First-principles data

Cl$_{4}$InK$_{2}$Rb in P2/m, no. 10 by HSE06 => theoretical least direct gap 4.37 eV, theoretical band gap with spin-orbit coupling 4.25 eV
CuNSeSr$_{2}$ in P4/mmm, no. 123 by HSE06 => theoretical least direct gap 1.65 eV, theoretical band gap with spin-orbit coupling 0.97 eV
ordered Rb$_{0.5}$Li$_{0.5}$PmSe$_{2}$ in Cmcm, no. 63 by HSE06 (remark: 4f levels left out) => theoretical least direct gap 2.30 eV
haydeeite (Cl$_{2}$Cu$_{3}$H$_{6}$MgO$_{6}$) by HSE06 => theoretical least direct gap 4.04 eV
MgCdBr4 in R-3m by HSE06 => theoretical least direct gap 4.51 eV, theoretical band gap with spin-orbit coupling 4.33 eV, theoretical least direct gap with spin-orbit coupling 4.33 eV
CaH$_{6}$K$_{2}$Mg in Fm-3m, no. 225 by HSE06 => theoretical least direct gap 4.40 eV, theoretical band gap with spin-orbit coupling 4.36 eV
F$_{4}$O$_{2}$ReTl$_{2}$ in C2/m, no. 12 by HSE06 => theoretical least direct gap 3.29 eV
MnPdRhO6 in P-31c by HSE06 => theoretical least direct gap 0.95 eV
CrPO4 in Pnma by HSE06 => theoretical least direct gap 4.46 eV
C6H8Br2Cl4N4Pd in C2/c by r2SCAN+rVV10 => theoretical least direct gap 2.05 eV
F$_{6}$GaRb$_{2}$W in Fm-3m, no. 225 by HSE06 => theoretical least direct gap 3.47 eV
FeNi$_{2}$O$_{6}$Rh in R3, no. 146 by HSE06 => theoretical least direct gap 0.16 eV
Cl$_{8}$IPa$_{2}$ in C2/m, no. 12 by r2SCAN+rVV10 => theoretical least direct gap 0.45 eV, theoretical band gap with spin-orbit coupling 0.00 eV
Cs2LiAl3F12 in R-3m by HSE06 => theoretical least direct gap 9.72 eV, theoretical band gap with spin-orbit coupling 9.62 eV
Sr2C3 in Fdd2 by r²SCAN => theoretical least direct gap 1.84 eV
Ba2GaNbO6 in Fm-3m by HSE06 => theoretical least direct gap 4.83 eV, theoretical band gap with spin-orbit coupling 4.80 eV
Mn$_{2}$O$_{6}$Th in C2/m, no. 12 by HSE06 => theoretical least direct gap 2.22 eV, theoretical band gap with spin-orbit coupling 2.15 eV
Li6FeN4 in P42/nmc by HSE06 => theoretical least direct gap 2.26 eV
C$_{30}$H$_{40}$S$_{2}$ in P-1, no. 2 by HSE06 => theoretical least direct gap 3.65 eV, theoretical band gap with spin-orbit coupling 3.47 eV
B$_{3}$CaCrO$_{7}$ in Cmme, no. 67 by HSE06 => theoretical least direct gap 4.59 eV
Br$_{6}$H$_{8}$P$_{2}$Sn in Fm-3m, no. 225 by HSE06 => theoretical least direct gap 2.38 eV, theoretical band gap with spin-orbit coupling 2.27 eV, theoretical least direct gap with spin-orbit coupling 2.27 eV
C$_{12}$H$_{11}$Br$_{2}$HgN$_{3}$O$_{2}$ in P-1, no. 2 by HSE06 => theoretical least direct gap 2.77 eV, theoretical band gap with spin-orbit coupling 2.74 eV, theoretical least direct gap with spin-orbit coupling 2.77 eV
ZnPdF4 in I-4 by HSE06 => theoretical least direct gap 3.05 eV, theoretical band gap with spin-orbit coupling 2.58 eV
S$_{6}$Te$_{2}$Zr in C2/m, no. 12 by HSE06 => theoretical least direct gap 1.53 eV, theoretical band gap with spin-orbit coupling 1.36 eV, theoretical least direct gap with spin-orbit coupling 1.39 eV
CePuCl6 in P-6 by HSE06 => theoretical least direct gap 3.43 eV
SrCaTe2 in P4/mmm by HSE06 => theoretical least direct gap 2.37 eV, theoretical band gap with spin-orbit coupling 2.06 eV, theoretical least direct gap with spin-orbit coupling 2.06 eV
Ag2TiSnS4 in Pmn21 by HSE06 => theoretical least direct gap 1.88 eV, theoretical band gap with spin-orbit coupling 1.80 eV, theoretical least direct gap with spin-orbit coupling 1.83 eV
As$_{2}$GeSe$_{4}$ in R-3m, no. 166 by HSE06 => theoretical least direct gap 0.85 eV, theoretical band gap with spin-orbit coupling 0.76 eV
PPtSi in P2$_{1}$, no. 4 by HSE06 => theoretical least direct gap 0.99 eV, theoretical band gap with spin-orbit coupling 0.50 eV, theoretical least direct gap with spin-orbit coupling 0.93 eV
ErSc$_{2}$Se$_{6}$Tl$_{3}$ in C2/m, no. 12 by HSE06 (remark: 4f levels left out) => theoretical least direct gap 1.79 eV, theoretical band gap with spin-orbit coupling 1.14 eV, theoretical least direct gap with spin-orbit coupling 1.66 eV
LiCd2IO6 in R-3 by r²SCAN => theoretical least direct gap 2.26 eV, theoretical band gap with spin-orbit coupling 2.26 eV
F$_{7}$K$_{2}$TlZn$_{2}$ in I4/mmm, no. 139 by r²SCAN => theoretical least direct gap 5.05 eV, theoretical band gap with spin-orbit coupling 4.65 eV